NiVSbO6 [Cc] | DFT-PBEsol (remark: not the ground state) | mass density: 4.447 g cm⁻³ | mean nearest-neighbor separation: 1.809 Å | a-axis lattice constant: 10.37 Å | unit-cell edge length b: 8.994 Å | c: 5.595 Å | conventional-cell β: 110.4 °
Ti4YLa3O12 [Im-3m, cubic] | DFT-PBEsol | mass density: 6.264 g cm⁻³ | mean nearest-neighbor separation: 2.106 Å | a-axis lattice constant: 7.783 Å | mean distance d_avg of the 6 nearest atoms from the Ti site: 1.946 Å